Simulation summary

Formula	Symmetry	Theory	Result
La5In4Ga	P4/mmm	DFT (r2SCAN)	interband ε2 (0.5 eV) 23; interband ε2 (0.75 eV) 42; interband ε2 (1 eV) 50; interband ε2 (1.25 eV) 43; interband ε2 (1.5 eV) 33; interband ε2 (2 eV) 23
In(IO₃)₃ (indium(III) iodate)	#173	DFT (r2SCAN)	bulk modulus 28 GPa
KGaSi	#187	DFT (r2SCAN)	distance to the next valence band 0.00 eV
Mn₂VO₆	#136	r2SCAN+U	mean Bader charge (Mn) 2.05 e; mean Bader charge (V) 2.27 e; mean Bader charge (O) -1.06 e
CoPt₁₂Sn₃	#123	DFT (r2SCAN)	log moment slope with log volume 0.28; hydrostatic bulk modulus 226 GPa
RbYSnS3	Pnma	r2SCAN+rVV10	volume 29.7 Å³/atom
Sr₃In₃Sn₂	#63	DFT (r2SCAN)	calculated band gap 0.00 eV
PaPtCuSi2	I-4m2	DFT (r2SCAN)	nearest neighbours (Si–Si) 2.31 Å; nearest neighbours (Cu–Si) 2.43 Å; nearest neighbours (Pt–Si) 2.43 Å; nearest neighbours (Pa–Si) 3.09 Å